DFT results

[hybrid DFT (HSE06)] AgGeF6 [P-1]: electronic part of the relative permittivity (ε_el) = 2.48, index of refraction = 1.57, birefringence = 0.173, reflectivity below the band gap = 0.050, electronic polarizability volume = 8.16 Å³ per formula unit
[r²SCAN and HSE06] Cu4O(AsO4)2 [P-1]: electronic part of the relative permittivity (ε_el) = 3.65, ε_ionic = 5.93, index of refraction = 1.91, birefringence = 0.131, reflectivity below the band gap = 0.098, electronic polarizability volume = 20.3 Å³ per formula unit
[hybrid DFT (HSE06)] CaSO4 [P6222]: electronic part of the relative permittivity (ε_el) = 2.28, index of refraction = 1.51, birefringence = 0.061, reflectivity below the band gap = 0.041, electronic polarizability volume = 6.31 Å³ per formula unit [expt.: refractive index = 1.505 (soluble anhydrite); CaSO4 (anhydrite, Cmcm): electronic permittivity = 2.5 (polycrystal, optical frequencies), size of the birefringence = 0.044 (single crystal, average value for the natural mineral)]
[DFT (r2SCAN)] Ba3ZrSn2O9 [P-3m1]: electronic part of the relative permittivity (ε_el) = 4.28, ε_ionic = 17.7, index of refraction = 2.07, birefringence = 0.002, reflectivity below the band gap = 0.121, electronic polarizability volume = 26.8 Å³ per formula unit
[r²SCAN and r²SCAN+rVV10] AgRb2Br3 [Pnma]: electronic part of the relative permittivity (ε_el) = 2.98, ε_ionic = 2.42, index of refraction = 1.73, birefringence = 0.037, reflectivity below the band gap = 0.071, electronic polarizability volume = 19.3 Å³ per formula unit
[r²SCAN+U and HSE06] 9R-MnBaO3: electronic part of the relative permittivity (ε_el) = 5.21, ε_ionic = 15.0, index of refraction = 2.28, birefringence = 0.332, reflectivity below the band gap = 0.153, electronic polarizability volume = 9.05 Å³ per formula unit
[r²SCAN and HSE06] Fe2Sr2OSe2F2 [I4/mmm]: electronic part of the relative permittivity (ε_el) = 4.67, ε_ionic = 10.4, index of refraction = 2.16, birefringence = 0.252, reflectivity below the band gap = 0.135, electronic polarizability volume = 20.4 Å³ per formula unit
[hybrid DFT (HSE06)] SnZn2SiAs4 [I-4]: electronic part of the relative permittivity (ε_el) = 11.1, index of refraction = 3.33, birefringence = 0.021, reflectivity below the band gap = 0.290, electronic polarizability volume = 34.3 Å³ per formula unit
[DFT (r2SCAN)] Ga5Y3O12 garnet: electronic part of the relative permittivity (ε_el) = 3.84, ε_ionic = 8.70, index of refraction = 1.96, birefringence = 0.000, reflectivity below the band gap = 0.105, electronic polarizability volume = 26.9 Å³ per formula unit [expt.: electronic permittivity = 3.72 (garnet), refractive index = 1.91 (garnet, at 1060 nm)]
[hybrid DFT (HSE06)] SbO2F [Cc]: electronic part of the relative permittivity (ε_el) = 3.39, index of refraction = 1.84, birefringence = 0.114, reflectivity below the band gap = 0.088, electronic polarizability volume = 5.31 Å³ per formula unit
[r²SCAN+U and HSE06] SrFeTiP3O12 [R3c] (remark: has imaginary modes): electronic part of the relative permittivity (ε_el) = 3.16, ε_ionic = 9.71, index of refraction = 1.78, birefringence = 0.030, reflectivity below the band gap = 0.078, electronic polarizability volume = 23.6 Å³ per formula unit
[hybrid DFT (HSE06)] PaNa3F8 [I4/mmm]: electronic part of the relative permittivity (ε_el) = 2.11, index of refraction = 1.45, birefringence = 0.010, reflectivity below the band gap = 0.034, electronic polarizability volume = 10.2 Å³ per formula unit
[hybrid DFT (HSE06)] Sr(OH)Cl [P63mc]: electronic part of the relative permittivity (ε_el) = 2.57, index of refraction = 1.60, birefringence = 0.011, reflectivity below the band gap = 0.054, electronic polarizability volume = 6.10 Å³ per formula unit
[hybrid DFT (HSE06)] PdLa2CaO6 [P21/c]: electronic part of the relative permittivity (ε_el) = 4.85, index of refraction = 2.20, birefringence = 0.035, reflectivity below the band gap = 0.141, electronic polarizability volume = 18.3 Å³ per formula unit
[r²SCAN and PBEsol+U] ScNiON [P4/mmm]: electronic part of the relative permittivity (ε_el) = 8.99, ε_ionic = 17.6, index of refraction = 3.00, birefringence = 0.371, reflectivity below the band gap = 0.250, electronic polarizability volume = 7.09 Å³ per formula unit
[r²SCAN+U and HSE06] perovskite KVF3 [Pm-3m]: electronic part of the relative permittivity (ε_el) = 2.23, ε_ionic = 4.84, index of refraction = 1.49, birefringence = 0.000, reflectivity below the band gap = 0.039, electronic polarizability volume = 4.93 Å³ per formula unit
[hybrid DFT (HSE06)] Ta2Ba3S8 [P2/m]: electronic part of the relative permittivity (ε_el) = 6.54, index of refraction = 2.56, birefringence = 0.086, reflectivity below the band gap = 0.192, electronic polarizability volume = 50.5 Å³ per formula unit
[r²SCAN and HSE06] IrMgF6 [R-3]: electronic part of the relative permittivity (ε_el) = 2.40, ε_ionic = 2.21, index of refraction = 1.55, birefringence = 0.012, reflectivity below the band gap = 0.046, electronic polarizability volume = 7.55 Å³ per formula unit
[hybrid DFT (HSE06)] MoAl6Sr4O16 [I-4m2]: electronic part of the relative permittivity (ε_el) = 2.57, index of refraction = 1.60, birefringence = 0.006, reflectivity below the band gap = 0.054, electronic polarizability volume = 34.9 Å³ per formula unit
[hybrid DFT (HSE06)] InAg2LaF8 [P2/m]: electronic part of the relative permittivity (ε_el) = 2.53, index of refraction = 1.59, birefringence = 0.009, reflectivity below the band gap = 0.052, electronic polarizability volume = 14.1 Å³ per formula unit
[r²SCAN+U and HSE06] MoPO4 [Cmcm]: electronic part of the relative permittivity (ε_el) = 3.51, ε_ionic = 3.39, index of refraction = 1.87, birefringence = 0.100, reflectivity below the band gap = 0.092, electronic polarizability volume = 7.72 Å³ per formula unit
[r²SCAN and r²SCAN+rVV10] Mg2Al2Se3S2 [P-3m1]: electronic part of the relative permittivity (ε_el) = 5.07, ε_ionic = 3.99, index of refraction = 2.25, birefringence = 0.072, reflectivity below the band gap = 0.148, electronic polarizability volume = 27.2 Å³ per formula unit
[DFT (r2SCAN)] CsK2AuO2 [Pnma]: electronic part of the relative permittivity (ε_el) = 3.42, ε_ionic = 5.01, index of refraction = 1.85, birefringence = 0.121, reflectivity below the band gap = 0.089, electronic polarizability volume = 15.2 Å³ per formula unit
[hybrid DFT (HSE06)] 12R-FeLiRb2F6: electronic part of the relative permittivity (ε_el) = 2.22, index of refraction = 1.49, birefringence = 0.003, reflectivity below the band gap = 0.039, electronic polarizability volume = 9.81 Å³ per formula unit